Calculated properties

MgZn2Br6 (space group C2/c) / r²SCAN+rVV10 / volume 27 Å³ per atom
Cs2NpSnTe4 (space group P2/m) / r²SCAN+rVV10 / electron density of states mass 6.0 m_e / effective density of conduction states at 300 K 3.7e+20 per cm³ / distance to the next conduction band of its spin 0.02 eV / hole mass 0.96 m_e / hole density of states mass 1.2 m_e / effective density of valence states at 300 K 3.5e+19 per cm³
ZrTaAl (space group Imma) / r2SCAN meta-GGA / field gradient Vzz (Zr) -4.63 ×10²¹ V/m² / field gradient's asymmetry (Zr) 0.79 / quadrupole coupling size (Zr) 19.7 MHz / highest NQR line (Zr) 5.39 MHz / field gradient Vzz (Ta) 23.3 ×10²¹ V/m² / field gradient's asymmetry (Ta) 0.03
SrMg$_{2}$Zn (space group Cmcm) / r2SCAN meta-GGA / formation energy -0.2 eV per atom